{"compound": "Ga1 In1 Se2", "system": "nanosheet, uniaxially strained by +0.8% along a shortest lattice vector", "method": "DFT-PBEsol", "remark": "doubtful", "ionization energy [eV]": 5.85}
{"compound": "Sb1 Sc1 Se1 Te2", "system": "nanosheet", "method": "DFT-PBE", "remark": "doubtful", "ionization energy [eV]": 4.38}
{"compound": "InSbSTe2", "system": "sheet, on the lattice of BiSbSTe2", "method": "DFT-PBEsol", "remark": "doubtful", "ionization energy [eV]": 5.81}
{"compound": "Ga1 Te1", "system": "nanosheet, uniaxial strain ε_yy = +1%, y in-plane and ⊥ shortest lattice vector", "method": "DFT-HSE06", "ionization energy [eV]": 5.72}
{"compound": "W2SSe3", "system": "sheet", "method": "WC", "remark": "doubtful", "ionization energy [eV]": 5.43}
{"compound": "Hf2 S6 Zr1", "system": "nanosheet", "method": "DFT-PBEsol", "ionization energy [eV]": 6.33}
{"compound": "As4 S3 Te3", "system": "nanosheet", "method": "DFT-PBE", "ionization energy [eV]": 4.80}
{"compound": "S5 Sc2 Sn2", "system": "nanosheet", "method": "DFT-PBEsol", "ionization energy [eV]": 5.57}
{"compound": "Ge1 S8 Sn3", "system": "nanosheet, uniaxially strained by +3% along a shortest lattice vector", "method": "PBEsol+D3(BJ)", "ionization energy [eV]": 6.65}
{"compound": "S1 Se1 Sn1 Zn1", "system": "nanosheet", "method": "DFT-PBE", "remark": "doubtful", "ionization energy [eV]": 5.33}
{"compound": "Mo1 Se1 Te1", "system": "nanosheet", "method": "DFT-PBE", "remark": "doubtful", "ionization energy [eV]": 5.50}
{"compound": "In6 S5 Te1", "system": "nanosheet", "method": "r2SCAN+rVV10", "remark": "doubtful", "ionization energy [eV]": 6.58}
{"compound": "Bi1 Sb1 Se4 Sn1", "system": "nanosheet", "method": "DFT-PBEsol", "remark": "doubtful", "ionization energy [eV]": 5.41}
{"compound": "Sb2S3", "system": "sheet", "method": "DFT-PBE", "ionization energy [eV]": 5.90}
{"compound": "Hf2 S8 Sn1 Ti1", "system": "nanosheet", "method": "DFT-PBEsol", "ionization energy [eV]": 6.31}
{"compound": "TiPtS2Se2", "system": "sheet", "method": "DFT-HSE06", "ionization energy [eV]": 5.66}
{"compound": "Bi2As2SeTe5", "system": "sheet", "method": "DFT-HSE06", "remark": "doubtful", "ionization energy [eV]": 5.21}
{"compound": "Ge1 Se1", "system": "nanosheet, uniaxial Δa/a_0 = +2.4% at fixed transverse dimensions, with a the shortest lattice vector", "method": "DFT-PBEsol", "ionization energy [eV]": 4.55}
{"compound": "Ba1 C1 S1 Si1", "system": "nanosheet, fixed PbSiCS cell", "method": "DFT-HSE06", "remark": "doubtful", "ionization energy [eV]": 5.16}
{"compound": "Bi3 Sb1 Se2 Te4", "system": "nanosheet", "method": "DFT-PBEsol", "remark": "doubtful", "ionization energy [eV]": 5.68}
{"compound": "S1 Se1 Sn1", "system": "nanosheet, biaxial in-plane strain ε = -1.6%", "method": "DFT-PBEsol", "remark": "doubtful", "ionization energy [eV]": 6.10}
{"compound": "H1 Si3", "system": "nanosheet, biaxial in-plane strain ε = -1%", "method": "DFT (LDA)", "ionization energy [eV]": 4.61}
{"compound": "Pb2 S1 Se1", "system": "nanosheet", "method": "HSE03", "remark": "doubtful", "ionization energy [eV]": 4.55}
{"compound": "WMoSe3Te", "system": "sheet", "method": "DFT-PBEsol", "remark": "doubtful", "ionization energy [eV]": 5.33}
{"compound": "Al1 Ga1 In4 Se3 Te3", "system": "nanosheet", "method": "DFT-PBE", "remark": "doubtful", "ionization energy [eV]": 5.45}
{"compound": "I2 Nb1 Se1", "system": "nanosheet", "method": "DFT-HSE06", "ionization energy [eV]": 5.84}
{"compound": "Pt1 Se4 Zr1", "system": "nanosheet", "method": "DFT-PBE", "ionization energy [eV]": 5.51}
{"compound": "Ge1 Sb2 Te4", "system": "nanosheet, biaxial in-plane strain ε = +1.5%", "method": "MS2", "remark": "doubtful", "ionization energy [eV]": 5.25}
{"compound": "Mo1 S4 W1", "system": "nanosheet, uniaxially strained by +0.8% along a shortest lattice vector", "method": "DFT-PBEsol", "ionization energy [eV]": 5.87}
{"compound": "GaS", "system": "sheet", "method": "PBEsol+D3(BJ)", "ionization energy [eV]": 6.25}
{"compound": "Bi2 Ge1 Te4", "system": "nanosheet, biaxial in-plane strain ε = +1.5%", "method": "DFT-HSE06", "remark": "doubtful", "ionization energy [eV]": 5.70}
{"compound": "Ge1 S1 Se1", "system": "nanosheet, fixed SnSSe cell", "method": "DFT (LDA)", "ionization energy [eV]": 6.46}